First-principles data

hR24-WB3
functional: PBEsol
lowest zone-centre optic mode frequency (negative when imaginary): 191.8 cm^-1
phonon-limited basal-plane resistivity at 300 K: 15.04 μΩ-cm
c-axis resistivity due to electron-phonon scattering at 300 K: 14.01 μΩ-cm
λe-ph: 0.182
electronic mean free path at T = 300 K: 23.77 nm